Computed values

r2SCAN gives orthorhombic perovskite LuCoO3 a net magnetic moment μ of 0.00 μ_B/atom.
r2SCAN gives Hf9Mo4Si (space group P63/mmc) a net magnetic moment μ of 0.00 μ_B/atom.
r2SCAN gives cubic RbMnN2 (space group Fd-3m) a net magnetic moment μ of 0.00 μ_B/atom.
PBE gives orthorhombic ScTeCl (space group Pmmn) a net magnetic moment μ of 0.00 μ_B/atom.